DFT results

When Cu_Mo in molybdenum [Im-3m, no. 229] is calculated with optB86b-vdW on r2SCAN geometries (remark: not checked against measurements), the solution energy of Cu relative to bulk Cu is 1.03 eV. When a Zn atom (bonded to 4 O; 2.97 Å from the defect) at an O vacancy holding two H (charge +2; as one H on metal and a hydroxyl; the missing O was bonded to 1 In, 1 Ga and 1 Zn; nearest metals Ga at 1.6 Å, Zn at 2.0 Å, Zn at 3.0 Å, In at 3.0 Å and In at 3.6 Å) in low-density amorphous InGaZnO4 (5.24 g/cm³) is calculated with LAK on r2SCAN geometries (remark: such values missed their lab check; a learned potential made the glass), the C_Q(⁶⁷Zn) is 29.4 MHz. When Ru on B's site in HfB2 [P6/mmm] is calculated with optB86b-vdW on r2SCAN geometries (remark: not checked against measurements; may not be converged with the cell's size), the dissolution energy of Ru with elemental bulk Ru and B as reference states is 6.10 eV. We ran HSE06 on Zn_Si in 4H-carborundum (4H polytype, charge 0, spin 1, on the hexagonal site of Si, about Cs symmetry, nucleus: C with 4 Si at 1.89 to 1.90 Å, 2.95 Å from the atom with the most spin) and found that its ¹³C Fermi contact term a is 6.19 MHz, its dipolar ¹³C hyperfine coupling constant T (A∥ = a_iso + 2T) is 2.78 MHz, its net unpaired spin inside the atomic Voronoi polyhedron is 0.050 electrons, its atomic s spin population ρs (PAW sphere) is 0.003 electrons and its Np↑ − Np↓ in the atom's PAW sphere is 0.029 electrons. We ran ωB97M-V//r2SCAN+rVV10 with a CCSD(T) cluster correction on the reaction SiH2Cl2(g) + H* → SiH2Cl* + HCl(g) (exchange with a surface group; the two bonds swap partners) at a surface Ge atom on Ge(001)-(2×1):H (2.56 nm² supercell) (remark: not checked against measurements) and found that its activation barrier relative to the adsorbed state is 1.97 eV, its ETS relative to separated reactants is 1.61 eV, its backward barrier from the adsorbed products is 1.39 eV and its max(Ej − Ei) over all states i and later states j of the reaction path, including the desorbed state is 1.97 eV. We ran transition-state theory on HSE06-D3(BJ)//r2SCAN+rVV10 on the reaction O-H* + HfCp(NMe2)3 → O-Hf(C5H5)(NMe2)2* + HNMe2 (HfCp(NMe2)3 = (cyclopentadienyl)tris(dimethylamido)hafnium) at a full inhibitor layer of hexanethiol (bound by HexSH + OH* → C6H13S* + H2O; 4.2 per nm²), less one molecule per cell, on amorphous HfO2 with 6.7 OH/nm² (1.19 nm² slab cell, gas phase at 10 Pa) (remark: not checked against measurements; a surface atom is drawn up, over an unknown barrier; an unconfirmed saddle; one patch of a glass that a learned potential made; with estimated vibrations) and found that its log10(k/s⁻¹) from the adsorbed state at 250 °C is -9.0. When an interstitial O2 molecule in amorphous In2O3 (at a site beside a void where it rests at charge 0 as a triplet O2 molecule, with O bonded to In at 2.62 Å, In at 2.64 Å, and O bonded to no metal) is calculated with HSE06 (relaxed in HSE06) (remark: a learned potential made the glass; not checked against measurements, and a related check on crystals missed; one site in one model), the (0/2-) CTL below the CBM is 0.24 eV, the (0/-) CTL below the CBM is 0.44 eV and the (-/2-) CTL below the CBM is 0.03 eV. When fcc Al symmetric tilt Σ5 (310)/[001] GB with Ti solute (replacing Al at the most open boundary site, coverage of one solute atom per 1.01 nm²) is calculated with r²SCAN (remark: this method missed its lab check; may depend on the cell's size), the segregation energy relative to a substitutional site in bulk Al (negative = favorable segregation) is 0.20 eV. We ran detailed balance with unit sticking on RPBE//rev-vdW-DF2 on tetragonal WSi2(112) slab, Si-terminated, with adsorbed atomic Br (remark: the same calculation in rev-vdW-DF2 missed its lab check on binding energies) and found that its log10 k_des(200 °C) in s⁻¹ is -16.8, its log10 k_des(300 °C) in s⁻¹ is -11.5 and its log10 k_des(400 °C) in s⁻¹ is -7.7. When an O atom (bonded to 2 Ga and 1 Zn at 1.79 to 2.37 Å) in amorphous gallium-zinc oxide (1:1 Ga:Zn) (no defects, quench #1) is calculated with r2SCAN with semicore states (remark: such values missed their lab check; a learned potential made the glass), the ¹⁷O quadrupolar coupling constant C_Q is 4.09 MHz. When gaseous GaCl3(C2H4) (name: trichloro(ethylene)gallium) is calculated with binary-encounter-Bethe (BEB) theory on Hartree-Fock orbitals with an ωB97M-V threshold (remark: not checked against measurements), the total EI cross section (12 eV) is 0.0852 Å², the total EI cross section (15 eV) is 1.74 Å², the total EI cross section (20 eV) is 5.53 Å², the total EI cross section (30 eV) is 10.8 Å², the total EI cross section (50 eV) is 15.3 Å² and the total EI cross section (70 eV) is 16.3 Å². We ran B3LYP-D4/C-PCM with no outer waters on aqueous [Zr(C4H4O6)(H2O)6]²⁺ (square antiprismatic, singlet, ligand bound by 1 alcohol O and 1 carboxyl O, protonated at alcohol O and carboxyl O; ligand, in any protonation state: L-tartrate) and found that its bond length from Zr to the ligand's alcohol O is 1.998 Å, its distance from the Zr center to the coordinated carboxyl oxygen is 2.148 Å, its shortest Zr–OH2 bond length is 2.263 Å and its longest Zr–water bond distance is 2.317 Å. We ran PBEsol ΔSCF on r2SCAN+rVV10 geometries on a surface Al atom (bonded to 6 Ni and 3 Al, and to O of the adsorbate; 0.1 Å above the adsorbate-free surface's top heavy atom; one of 3 alike) beside reacted O3 (split into 3 × O (on Al and Ni)) on bare NiAl(110) surface (adsorbed at an areal density of 1.08/nm²) (remark: its lab check passed, but had no case like this; other products may be lower) and found that its ΔEB(Al 2p3/2) relative to the substrate line is 0.27 eV. We ran transition-state theory on HSE06-D3(BJ)//r2SCAN+rVV10 on the reaction SiH3CH3(g) → SiH3* + CH3* (dissociative adsorption) at two top atoms that surface each other across a trough (bare Si and bare Si) on otherwise H-covered Si(110) (1.25 nm² cell) (remark: r2SCAN+rVV10 missed its lab check on barriers) and found that its log10 r (r in s⁻¹ per free site), from the gas phase at 1 Torr and 400 °C is -0.2, its log10 r (r in s⁻¹ per free site), from the gas phase at 1 Torr and 600 °C is 0.3, its log10 r (r in s⁻¹ per free site), from the gas phase at 1 Torr and 800 °C is 0.7, its log10 r (r in s⁻¹ per free site), from the gas phase at 1 Torr and 1000 °C is 1.0, its log10 of the rate constant in s⁻¹ from the adsorbed state at 400 °C is 6.7 and its log10 of the rate constant in s⁻¹ from the adsorbed state at 600 °C is 7.6. When the N2/β-Ga2O3(010) adsorption system, bare surface (associative (non-dissociative) adsorption at 0.73 nm⁻²) is calculated with ωB97M-V//r2SCAN+rVV10 (remark: the surface is metastable, as it has a lower form), the ΔE_ads (negative means binding) is -0.37 eV. We ran LAK on r2SCAN geometries on an O atom (bonded to 2 Ga and 1 Zn; 3.86 Å from the defect) at interstitial H (charge +1; as a hydroxyl; nearest metals Ga at 2.4 Å, Ga at 2.6 Å, Ga at 2.6 Å, Ga at 2.8 Å and Ga at 3.4 Å) in amorphous Ga-Zn oxide (Ga:Zn = 5:1) (remark: such values missed their lab check; a learned potential made the glass; includes a lasting rearrangement of the glass) and found that its ¹⁷O quadrupolar coupling constant C_Q is 3.35 MHz. When Pca2_1 ZrO2:Nb with 12.5% Nb and 3.12% charge-compensating vacancies, both on the cation sublattice (relaxed lattice parameters and positions (zero stress), one Zr27Nb4O64 SQS, no configurational averaging) is calculated with HSE06 on r2SCAN+rVV10 geometries (remark: not checked against measurements), the calculated energy gap (counting any defect levels) is 4.47 eV. When solid Zr(C11H19NSi)Cl2 (C11H19NSi has SMILES CC(C)(C)[N-][Si](C)(C)c1ccc[cH-]1) (molecular crystal, space group P-1, 2 formula units per primitive cell, hypothetical packing copied from the Ti analogue, an ordered model of a disordered crystal) is calculated with rev-vdW-DF2, the average zirconium–chlorine bond length is 2.417 Å, the average zirconium–nitrogen bond length is 2.060 Å, the average zirconium–carbon bond length is 2.493 Å, the shortest Cl···H contact between neighbouring molecules is 2.71 Å, the shortest C···C contact between neighboring molecules is 3.33 Å and the shortest H···H contact between neighboring molecules is 2.21 Å. When an O vacancy near the interface of amorphous HfO2 on amorphous InGaZn4O7 (6.7 Å into the amorphous InGaZn4O7 from interface 1, at a site bonded to 2 Ga + 1 Zn, Fermi level at the VBM of amorphous InGaZn4O7, against O2 molecules) is calculated with HSE06 (remark: one site in one model; not converged with the cell's size; a lower structure may be missing; not checked against measurements), the formation energy for a defect charge of +2 is -2.32 eV. We ran ωB97M-V//r2SCAN+rVV10 on tetraisopropoxohafnium adsorbed on a full inhibitor layer of acetic acid (bound by AcOH + NH2* → C2H3O2* + NH3; 4.3 per nm²), less one molecule per cell, on amorphous Si3N4 with 4.3 NH2 and 4.3 NH per nm² (1.16 nm² cell) (remark: not checked against measurements; crowded by its periodic images; one patch of a glass that a learned potential made; the slab has a lower form) and found that its molecular adsorption energy, E(surface + molecule) − E(surface) − E(molecule) is -1.51 eV. We ran DD-RSH-CAM on As_Nb in ferroelectric lithium metaniobate [R3c, no. 161] and found that its shortest As–O separation, defect charge -2 is 1.79 Å and its off-centre displacement of the As atom at charge -2 is 0.25 Å. We ran rev-vdW-DF2 with HSE06 band edges on Si_N in gallium mononitride (chemical potentials referenced to the elemental phases) (remark: not checked against measurements) and found that its defect formation energy E^f for a mid-gap Fermi level is 5.90 eV and its favoured charge state with the Fermi energy at the middle of the band gap is 0.00 e. We ran transition-state theory on HSE06-D3(BJ)//r2SCAN+rVV10 on tetrakis(dimethylamido)hafnium adsorbed on a full inhibitor layer of trimethoxy(phenyl)silane (bound by SiPh(OMe)3 + H* → SiC8H11O2* + CH4O; 2.1 per nm²), less one molecule per cell, on amorphous SiO2 with 4.1 OH/nm² (1.45 nm² slab cell, gas phase at 10 Pa) (remark: not checked against measurements; one patch of a glass that a learned potential made; the reference layer relaxed to a lower form; the slab has a lower form; with estimated vibrations) and found that its log10(equilibrium coverage) of the molecularly adsorbed species at 250 °C, as a fraction of sites and with reactions neglected is -5.1. We ran rev-vdW-DF2 on surface-bound SiIOCH3 on silicon-terminated TaSi2(10-12) (remark: a pose with a barely broken bond is lower; some starts fell apart, so it may be short-lived) and found that its adsorbate net charge from Bader charge analysis is -0.70 e, its work function change upon adsorption at one adsorbate per 1.53 nm² is -0.27 eV and its maximum harmonic vibrational wavenumber of the adsorbate is 3054 1/cm.